Q: What does r2SCAN shifted to the HSE06 gap give for caesium tetrafluoroaluminate (No. 140)?
A: The refractive index extrapolated to infinite wavelength is 1.46, the optical dielectric constant is 2.12, the n at 589 nm is 1.46, the Δn (long-wavelength limit) is 0.005, the Δn(589 nm) is 0.005 and the Abbe number is 110.

Q: What does r2SCAN+rVV10 shifted to the HSE06 gap give for CdAgCsBr4 (No. 11)?
A: The refractive index extrapolated to infinite wavelength is 1.86, the optical dielectric constant is 3.47, the n at 589 nm is 1.91, the Δn (long-wavelength limit) is 0.037, the Δn(589 nm) is 0.036 and the Abbe number is 26.

Task: estimate the r2SCAN shifted to the HSE06 gap result for SnCaGe2O6 (No. 15).
Answer: refractive index extrapolated to infinite wavelength 1.96, optical dielectric constant 3.85, n at 589 nm 2.05, Δn (long-wavelength limit) 0.070, Δn(589 nm) 0.073 and photon energy at which the direct absorption coefficient reaches 1 μm⁻¹ 2.75 eV

Q: What does r2SCAN+rVV10 shifted to the HSE06 gap give for PaTlCl5 (No. 15)?
A: The refractive index extrapolated to infinite wavelength is 1.81, the optical dielectric constant is 3.26, the n at 589 nm is 1.84, the Δn (long-wavelength limit) is 0.059, the Δn(589 nm) is 0.063 and the Abbe number is 39.

Q: What does r2SCAN shifted to the HSE06 gap give for Li15N8H9 (No. 7)?
A: The refractive index extrapolated to infinite wavelength is 1.79, the optical dielectric constant is 3.19, the n at 589 nm is 1.83, the Δn (long-wavelength limit) is 0.030, the Δn(589 nm) is 0.036 and the Abbe number is 27.

Q: What does r2SCAN+U+rVV10 shifted to the HSE06 gap give for MoCuRbBr6 (No. 5)?
A: The refractive index extrapolated to infinite wavelength is 1.97, the optical dielectric constant is 3.89, the n at 589 nm is 1.90, the Δn (long-wavelength limit) is 0.191, the Δn(589 nm) is 0.410 and the photon energy at which the direct absorption coefficient reaches 1 μm⁻¹ is 1.70 eV.

Q: What does r2SCAN shifted to the HSE06 gap give for GaLiSiO4 (No. 146)?
A: The refractive index extrapolated to infinite wavelength is 1.60, the optical dielectric constant is 2.57, the n at 589 nm is 1.62, the Δn (long-wavelength limit) is 0.012, the Δn(589 nm) is 0.013 and the Abbe number is 68.

Task: estimate the r2SCAN shifted to the HSE06 gap result for ZnScCrS4 (Imma).
Answer: refractive index extrapolated to infinite wavelength 2.67, optical dielectric constant 7.10, n at 589 nm 2.96, Δn (long-wavelength limit) 0.034, Δn(589 nm) 0.042 and photon energy at which the direct absorption coefficient reaches 1 μm⁻¹ 2.44 eV

Task: estimate the r2SCAN+rVV10 shifted to the HSE06 gap result for UPdCl6 (No. 12).
Answer: refractive index extrapolated to infinite wavelength 2.43, optical dielectric constant 5.93, n at 589 nm 2.40, Δn (long-wavelength limit) 0.716, Δn(589 nm) 3.983 and photon energy at which the direct absorption coefficient reaches 1 μm⁻¹ 1.82 eV

Task: estimate the r2SCAN shifted to the HSE06 gap result for RhGdSr3O6 (No. 167).
Answer: refractive index extrapolated to infinite wavelength 2.05, optical dielectric constant 4.22, n at 589 nm 2.10, Δn (long-wavelength limit) 0.118, Δn(589 nm) 0.132 and Abbe number 29

Task: estimate the r2SCAN+rVV10 shifted to the HSE06 gap result for BiAcTl2S4 (No. 10).
Answer: refractive index extrapolated to infinite wavelength 2.97, optical dielectric constant 8.85, n at 589 nm 3.52, Δn (long-wavelength limit) 0.060, Δn(589 nm) 0.190 and photon energy at which the direct absorption coefficient reaches 1 μm⁻¹ 1.88 eV

Task: estimate the r2SCAN shifted to the HSE06 gap + spin-orbit coupling result for Bi3AsO7 (No. 20).
Answer: refractive index extrapolated to infinite wavelength 2.49, optical dielectric constant 6.20, n at 589 nm 2.65, Δn (long-wavelength limit) 0.049, Δn(589 nm) 0.052 and Abbe number 11

Task: estimate the r2SCAN shifted to the HSE06 gap result for TlPrS2O8 (No. 148).
Answer: refractive index extrapolated to infinite wavelength 1.71, optical dielectric constant 2.91, n at 589 nm 1.73, Δn (long-wavelength limit) 0.010, Δn(589 nm) 0.011 and Abbe number 51

Task: estimate the r2SCAN shifted to the HSE06 gap result for Mn2Ba2OSe2F2 (No. 139).
Answer: refractive index extrapolated to infinite wavelength 2.13, optical dielectric constant 4.54, n at 589 nm 2.21, Δn (long-wavelength limit) 0.079, Δn(589 nm) 0.103 and Abbe number 18

Q: What does r2SCAN+rVV10 shifted to the HSE06 gap give for lead bromoiodide (No. 156)?
A: The refractive index extrapolated to infinite wavelength is 2.34, the optical dielectric constant is 5.47, the n at 589 nm is 2.49, the Δn (long-wavelength limit) is 0.070, the Δn(589 nm) is 0.088 and the Abbe number is 12.

Q: What does r2SCAN+rVV10 shifted to the HSE06 gap give for V2Cs4O3S4 (No. 62)?
A: The refractive index extrapolated to infinite wavelength is 2.06, the optical dielectric constant is 4.23, the n at 589 nm is 2.19, the Δn (long-wavelength limit) is 0.256, the Δn(589 nm) is 0.361 and the Abbe number is 8.3.

Task: estimate the r2SCAN+U shifted to the HSE06 gap result for Sr3YCrO6 (R-3c).
Answer: refractive index extrapolated to infinite wavelength 1.93, optical dielectric constant 3.74, n at 589 nm 1.97, Δn (long-wavelength limit) 0.086, Δn(589 nm) 0.096 and Abbe number 37

Task: estimate the r2SCAN+rVV10 shifted to the HSE06 gap result for In2CuNaTe4 (No. 82).
Answer: refractive index extrapolated to infinite wavelength 2.84, optical dielectric constant 8.07, n at 589 nm 3.44, Δn (long-wavelength limit) 0.041, Δn(589 nm) 0.134 and photon energy at which the direct absorption coefficient reaches 1 μm⁻¹ 1.37 eV

Q: What does r2SCAN shifted to the HSE06 gap give for TlHP2O6 (No. 2)?
A: The refractive index extrapolated to infinite wavelength is 1.65, the optical dielectric constant is 2.72, the n at 589 nm is 1.67, the Δn (long-wavelength limit) is 0.066, the Δn(589 nm) is 0.070 and the Abbe number is 44.

Q: What does r2SCAN shifted to the HSE06 gap give for SnMgTl2O6 (No. 146)?
A: The refractive index extrapolated to infinite wavelength is 2.20, the optical dielectric constant is 4.86, the n at 589 nm is 2.38, the Δn (long-wavelength limit) is 0.125, the Δn(589 nm) is 0.115 and the photon energy at which the direct absorption coefficient reaches 1 μm⁻¹ is 2.38 eV.

Task: estimate the r2SCAN shifted to the HSE06 gap + spin-orbit coupling result for CaSr3Te4 (No. 65).
Answer: refractive index extrapolated to infinite wavelength 2.36, optical dielectric constant 5.55, n at 589 nm 2.54, Δn (long-wavelength limit) 0.001, Δn(589 nm) 0.001 and photon energy at which the direct absorption coefficient reaches 1 μm⁻¹ 2.95 eV

Task: estimate the r2SCAN shifted to the HSE06 gap + spin-orbit coupling result for TlAgB2Br8 (R-3).
Answer: refractive index extrapolated to infinite wavelength 2.01, optical dielectric constant 4.04, n at 589 nm 2.07, Δn (long-wavelength limit) 0.007, Δn(589 nm) 0.008 and Abbe number 27

Q: What does r2SCAN+rVV10 shifted to the HSE06 gap give for Rb2PdBr4Cl2 (I4/mmm)?
A: The refractive index extrapolated to infinite wavelength is 2.25, the optical dielectric constant is 5.05, the n at 589 nm is 2.89, the Δn (long-wavelength limit) is 0.230, the Δn(589 nm) is 0.708 and the photon energy at which the direct absorption coefficient reaches 1 μm⁻¹ is 2.04 eV.

Task: estimate the r2SCAN+rVV10 shifted to the HSE06 gap result for zinc polonide (No. 186).
Answer: refractive index extrapolated to infinite wavelength 3.23, optical dielectric constant 10.5, n at 589 nm 3.41, Δn (long-wavelength limit) 0.033, Δn(589 nm) 0.025 and photon energy at which the direct absorption coefficient reaches 1 μm⁻¹ 0.63 eV